{"compound": "(112)-oriented BeTaB surface", "space_group": "No. 119", "method": "r²SCAN", "surface energy [J/m2]": 3.66}
{"compound": "(012)-oriented Ni3Fe4 surface", "space_group": "No. 2", "method": "r²SCAN", "surface energy [J/m2]": 2.45}
{"compound": "Ga8Ge2O15", "space_group": "C2/m", "system": "(22-1) surface", "method": "r²SCAN", "remark": "perhaps lowered by a distortion", "surface energy [J/m2]": 0.62}
{"compound": "(10-1)-oriented ScSbTe2I2 surface", "space_group": "No. 12", "method": "r2SCAN+D4", "surface energy [J/m2]": 0.17}
{"compound": "(100)-oriented NbTlI3Br2Cl surface", "space_group": "No. 1", "method": "r2SCAN+rVV10", "remark": "perhaps lowered by a distortion", "surface energy [J/m2]": 0.16}
{"compound": "(10-13)-oriented Hf7PtBa8O24 surface", "space_group": "No. 164", "method": "r²SCAN", "remark": "may be polar", "surface energy [J/m2]": 1.24}
{"compound": "(102)-oriented V3TiO surface", "space_group": "No. 123", "method": "GGA-PBEsol", "surface energy [J/m2]": 2.90}
{"compound": "(10-2)-oriented AgCs2 surface", "space_group": "No. 11", "method": "r²SCAN", "surface energy [J/m2]": 0.09}
{"compound": "LiNiSi", "space_group": "Pnma", "system": "(101) surface, no spin", "method": "r²SCAN", "surface energy [J/m2]": 1.01}
{"compound": "(201)-oriented Hf3Pt2O10 surface", "space_group": "No. 12", "method": "r²SCAN", "surface energy [J/m2]": 1.33}
{"compound": "(010)-oriented ordered ZnGe0.5Si0.5As2 surface", "space_group": "No. 17", "method": "r²SCAN", "surface energy [J/m2]": 0.85}
{"compound": "La2Si2As2P3H", "space_group": "P21", "system": "(10-1) surface", "method": "GGA-PBEsol", "surface energy [J/m2]": 0.67}
{"compound": "(100)-oriented MgKPO4 surface", "space_group": "No. 33", "method": "r²SCAN", "surface energy [J/m2]": 0.50}
{"compound": "(110)-oriented chalcopyrite In0.5Ga0.5Sb surface", "method": "r2SCAN+rVV10", "surface energy [J/m2]": 0.61}
{"compound": "(321)-oriented Ru3ReSi4 surface", "space_group": "No. 229", "method": "r²SCAN", "surface energy [J/m2]": 2.23}
{"compound": "(301)-oriented GaLuCs2O4 surface", "space_group": "No. 82", "method": "r²SCAN", "surface energy [J/m2]": 0.77}
{"compound": "(100)-oriented CdLu2O4 surface", "space_group": "No. 227", "method": "r²SCAN", "remark": "may be polar", "surface energy [J/m2]": 1.53}
{"compound": "(0001)-oriented SrTl2Sb4Si4O20 surface", "space_group": "No. 162", "system": "alternate slab termination", "method": "r2SCAN+rVV10", "surface energy [J/m2]": 1.05}
{"compound": "(100)-oriented Nb7Ti4Zr7TlCs4O42 surface", "space_group": "No. 1", "method": "r²SCAN", "remark": "may be polar", "surface energy [J/m2]": 0.28}
{"compound": "(21-1)-oriented WCa2O5 surface", "space_group": "No. 4", "method": "r2SCAN+U", "surface energy [J/m2]": 0.74}
{"compound": "(011)-oriented Bi2TlSbTe2I6 surface", "space_group": "No. 5", "method": "r2SCAN+rVV10", "surface energy [J/m2]": 0.22}
{"compound": "3R-MoS2", "space_group": "R3m", "system": "(11-20) surface", "method": "r2SCAN+rVV10", "surface energy [J/m2]": 2.15}
{"compound": "(111)-oriented Hg2CsCl5 surface", "space_group": "No. 11", "method": "r2SCAN+rVV10", "surface energy [J/m2]": 0.21}
{"compound": "B2 RuAl", "space_group": "Pm-3m", "system": "(100) surface", "method": "r²SCAN", "surface energy [J/m2]": 2.80}
{"compound": "(001)-oriented W2TaGeSi5 surface", "space_group": "No. 107", "method": "r²SCAN", "surface energy [J/m2]": 1.78}
{"compound": "(001)-oriented Al3Os2MnGe2 surface", "space_group": "No. 123", "method": "r²SCAN", "surface energy [J/m2]": 1.35}
{"compound": "(0001)-oriented W2NiSe4Cl2 surface", "space_group": "No. 164", "method": "r2SCAN+rVV10", "surface energy [J/m2]": 0.19}
{"compound": "(112)-oriented Ni7Fe3Gd2 surface", "space_group": "No. 12", "method": "r²SCAN", "surface energy [J/m2]": 2.04}
{"compound": "TiNiP", "space_group": "Pnma", "system": "(013) surface, no spin", "method": "r²SCAN", "surface energy [J/m2]": 2.03}
{"compound": "(100)-oriented HfGeO4 surface", "space_group": "No. 141", "method": "r²SCAN", "surface energy [J/m2]": 1.03}
{"compound": "RuN3F2", "space_group": "C2/m", "system": "(201) surface", "method": "r2SCAN+rVV10", "surface energy [J/m2]": 0.15}
{"compound": "(01-12)-oriented Si3As4O12 surface", "space_group": "No. 161", "method": "r2SCAN+rVV10", "remark": "may be polar", "surface energy [J/m2]": 0.66}